First-principles data

Compound & Symmetry & Functional & Density [g/cm³] & Energy above competing phases [meV/atom] & Cohesive energy [eV/atom] \\
\hline
cubic Cs₂UPoO₆ & Fm-3m & r²SCAN & 7.91 & 63 & 4.85 \\